Computed values

Calculations on the reaction O-H* + HfCpCl3 → O-HfCl3* + CpH (HfCpCl3 = trichloro(cyclopentadienyl)hafnium) at a full inhibitor layer of bis(dimethylamino)dimethylsilane (bound by SiMe2(NMe2)2 + H* → SiC4H12N* + C2H7N; 1.7 per nm²) on amorphous HfO2 with 6.7 OH per nm² (1.19 nm² cell, gas at 10 Pa) with transition-state theory on r2SCAN+rVV10 (remark: not checked against measurements; one patch of a glass that a learned potential made; with estimated vibrations) yield a log10 of the prefactor of the reaction from the adsorbed state in s⁻¹ (250 °C) of 12.0 and a log10 of the rate constant of the reaction from the adsorbed state in s⁻¹ (250 °C) of 1.5.

Calculations on the reaction Mo(NtBu)2(NMe2)2 → Mo(NtBu)2(NMe2)* + NMe2* (Mo(NtBu)2(NMe2)2 = bis(tert-butylimido)bis(dimethylamido)molybdenum) at a full inhibitor layer of acetylacetone (enol) (bound by Hacac → C5H7O2* + ½ H2; 2.7 per nm²) on clean W(110) (in-plane cell area 1.48 nm², pressure of the gas 10 Pa) with transition-state theory on r2SCAN+rVV10 (remark: not checked against measurements; from a constrained structure, not a true saddle; with estimated vibrations) yield a log10 of the prefactor of the reaction from the adsorbed state in s⁻¹ (250 °C) of 9.3 and a log10 of the rate constant of the reaction from the adsorbed state in s⁻¹ (250 °C) of -30.5.

With transition-state theory on r2SCAN+rVV10, we obtain for the reaction Ru(PhEt)(Et-chd) → Ru(PhEt)* + Et-chd (Ru(PhEt)(Et-chd) = (1-ethyl-1,4-cyclohexadiene)(ethylbenzene)ruthenium) at a full inhibitor layer of acetylacetone (enol) (bound by Hacac + NH2* → C5H7O2* + NH3; 3.4 per nm²) on amorphous Si₃N₄ with 4.3×10¹⁴ cm⁻² NH₂ and 4.3×10¹⁴ cm⁻² NH (in-plane cell area 1.16 nm², pressure of the gas 10 Pa) (remark: not checked against measurements; crowded by its periodic images; from a constrained structure, not a true saddle; its edge-sharing tetrahedra may be unusually reactive; one patch of a glass that a learned potential made; the slab has a lower form; with estimated vibrations) a log10 of the prefactor of the reaction from the adsorbed state in s⁻¹ (250 °C) of 16.0 and a log10 of the rate constant of the reaction from the adsorbed state in s⁻¹ (250 °C) of -38.3.

Calculations on the reaction O-[C5H13O2Si]* + MoOCl4 → O-MoCl4(O[C5H13O2Si])* at a full inhibitor layer of trimethoxy(propyl)silane (bound by Si(nPr)(OMe)3 + H* → SiC5H13O2* + CH4O; 2.8 per nm²), less one molecule per cell, on amorphous SiO₂ surface bearing 4.1 OH groups per nm² (in-plane cell area 1.45 nm², pressure of the gas 10 Pa) with transition-state theory on r2SCAN+rVV10 (remark: not checked against measurements; an unconfirmed saddle; one patch of a glass that a learned potential made; the slab has a lower form; with estimated vibrations) yield a log10 of the prefactor of the reaction from the adsorbed state in s⁻¹ (400 °C) of 11.8 and a log10 of the rate constant of the reaction from the adsorbed state in s⁻¹ (400 °C) of -6.8.

With transition-state theory on r2SCAN+rVV10, we obtain for the reaction MoCl5 → MoCl4* + Cl* at a full inhibitor layer of ethanethiol (bound by EtSH + OH* → C2H5S* + H2O; 4.5 per nm²) on amorphous Al₂O₃ surface bearing 7.2 OH groups per nm² (in-plane cell area 1.11 nm², pressure of the gas 10 Pa) (remark: not checked against measurements; from a constrained structure, not a true saddle; one patch of a glass that a learned potential made; the slab has a lower form; with estimated vibrations) a log10 of the prefactor of the reaction from the adsorbed state in s⁻¹ (400 °C) of 13.2 and a log10 of the rate constant of the reaction from the adsorbed state in s⁻¹ (400 °C) of -3.9.

Calculations on the reaction Mo(MeCp)(CO)2(NO) → Mo(MeCp)(CO)(NO)* + CO (Mo(MeCp)(CO)2(NO) = dicarbonyl(methylcyclopentadienyl)(nitrosyl)molybdenum) on TiN(111) ending in a complete oxygen layer at the would-be nitrogen sites, with every third O atom bonded to H (in-plane cell area 0.93 nm², pressure of the gas 10 Pa) with transition-state theory on r2SCAN+rVV10 (remark: this method missed its lab check on sticking probabilities; with estimated vibrations) yield a log10 of the prefactor of the reaction from the adsorbed state in s⁻¹ (250 °C) of 12.3 and a log10 of the rate constant of the reaction from the adsorbed state in s⁻¹ (250 °C) of -4.3.

Calculations on the reaction Ru(EtCp)2 → Ru(EtCp)* + EtCp* (Ru(EtCp)2 = bis(ethylcyclopentadienyl)ruthenium) at a full inhibitor layer of ethanol (bound by EtOH → C2H5O* + ½ H2; 5.9 per nm²), less one molecule per cell, on clean Mo(110) (in-plane cell area 1.54 nm², pressure of the gas 10 Pa) with transition-state theory on r2SCAN+rVV10 (remark: not checked against measurements; a spectator ligand has slipped on or left its metal; from a constrained structure, not a true saddle; the reference layer relaxed to a lower form; the top may be a constrained point on the way into the layer; with estimated vibrations) yield a log10 of the prefactor of the reaction from the adsorbed state in s⁻¹ (250 °C) of 12.9 and a log10 of the rate constant of the reaction from the adsorbed state in s⁻¹ (250 °C) of -7.6.

Calculations on the reaction Hf(NMe2)4 → C8H23HfN4* + H* (by C-H scission; Hf(NMe2)4 = tetrakis(dimethylamido)hafnium) at a full inhibitor layer of butylphosphonic acid (bound by BuPO3H2 → PC4H10O3* + ½ H2; 5.7 per nm²) on clean Ru(0001) (in-plane cell area 1.57 nm², pressure of the gas 10 Pa) with transition-state theory on r2SCAN+rVV10 (remark: not checked against measurements; a surface atom is drawn up, over an unknown barrier; from a constrained structure, not a true saddle; its electronic state is in doubt; the reference layer relaxed to a lower form; with estimated vibrations) yield a log10 of the prefactor of the reaction from the adsorbed state in s⁻¹ (250 °C) of 8.6 and a log10 of the rate constant of the reaction from the adsorbed state in s⁻¹ (250 °C) of -75.5.

With transition-state theory on r2SCAN+rVV10, we obtain for the reaction SnCl4 → SnCl3* + Cl* on Si(100)-(2×1):H with one H per dimer atom (in-plane cell area 1.18 nm², pressure of the gas 10 Pa) (remark: this method missed its lab check on sticking probabilities; with estimated vibrations) a log10 of the prefactor of the reaction from the adsorbed state in s⁻¹ (250 °C) of 12.3 and a log10 of the rate constant of the reaction from the adsorbed state in s⁻¹ (250 °C) of -4.2.